Calculated properties

r2SCAN+D3(BJ)-ATM predicts that MgCu5 (C2/m, no. 12) (remark: doubtful: it includes the strain energy of another functional's geometry) has a ΔH_f of 0.0 eV atom⁻¹.

DFT-r2SCAN predicts that Y5ScNi2Zn4 (C2/m, no. 12) has a ΔH_f of -0.4 eV atom⁻¹.

PET-OMat-S (machine-learned potential) predicts that CrWMn2Rh12 (I4/mmm, no. 139) has a ΔH_f of -0.2 eV atom⁻¹.

PET-OMat-S (machine-learned potential) gives LaGa2Ge2 (P-3m1, no. 164) a ΔH_f of -0.5 eV atom⁻¹.

DFT-r2SCAN predicts that TiCo2Ga3 (Cmcm, no. 63) has a ΔH_f of -0.2 eV atom⁻¹.

DFT-r2SCAN gives Cd2BiSbAs2O10 (P1, no. 1) a ΔH_f of -1.5 eV atom⁻¹.

r2SCAN-L predicts that Mg3ZrPt2 (Pmc21, no. 26) (remark: doubtful: it includes the strain energy of another functional's geometry) has a ΔH_f of -0.7 eV atom⁻¹.

r2SCAN+D3(BJ) gives CdHg4Se2S3 (C2, no. 5) (remark: doubtful: it includes the strain energy of another functional's geometry) a ΔH_f of -0.3 eV atom⁻¹.

DFT-HSE06 gives alpha-CuInSe2 a ΔH_f of -0.6 eV atom⁻¹. When it is measured, the formation enthalpy is -200 kJ/mol.

r2SCAN+D3(BJ) predicts that an ultrathin sheet of BaSbSe2F (P21/c, no. 14) (1 layer) has a ΔH_f of -1.9 eV atom⁻¹.

DFT-HSE06 predicts that ReMoAu10 (Imm2) (remark: doubtful) has a ΔH_f of 0.3 eV atom⁻¹.

DFT-HSE06 gives Cd4ZnSTe4 (Imm2, no. 44) (remark: doubtful: it includes the strain energy of another functional's geometry) a ΔH_f of -0.6 eV atom⁻¹.